Calculated properties

rev-vdW-DF2 predicts that Se$_5$Sn$_4$Te$_3$Zn$_4$ (space group #35) has an average bond length from Te to its 4 closest atoms of 2.937 angstrom.
HSE03 gives a neutral sulfur antisite on the selenium site (site 4 of 7) in Pt$_2$SSe$_7$Ti$_2$ (space group #156) (36-atom cell) (remark: doubtful: the average over energy may be far from the value at the Fermi level itself, and can even change the other way) a density of states within about 0.4 eV of the Fermi energy of 0.199 states/eV per atom.
DFT-r2SCAN gives the (101) surface of Ti3RuZn2 (space group P4/mmm) (8.8 Å film) an avg. NN distance r$_{NN}$ of 2.605 angstrom, a slab thickness between the outermost nuclei of 7.909 angstrom and a smallest interatomic separation of 2.417 angstrom.
DFT-r2SCAN gives the (001) surface of TlI3 (space group Pnma) (19.1 Å film) an ionization potential (IP) of 6.44 eV.